{"formula": "interstitial C at the coincidence interface of Si-terminated CoSi2(111) with N-terminated wurtzite AlN(000-1)", "case": "interfacial solute density of one atom per 1.10 nm², 9:13 surface cells in coincidence at 13.9°, AlN side strained by 0.7% and 0.7%", "xc": "r2SCAN meta-GGA", "remark": "not checked against measurements; an idealized interface, with no sites tried inside the AlN; it's nearly two separate defects in one place; on the faces it's nearly two separate defects; the conductor would break within itself first", "free-surface segregation energy from its most stable form, which pushes one Co off its site into an interstice, in bulk CoSi2 (negative if bound) (solute on the CoSi2 fracture surface) [eV]": -1.29}